DFT results

Crystal; Symmetry; Case; Theory; Remark; Relative enthalpy ΔH vs. the P4/nmm polymorph [meV per atom]
rhombohedral Ni1 Zr1; R-3m, #166; at 7.5 GPa; DFT (PBE); doubtful: it includes the strain energy of another functional's geometry; 177.8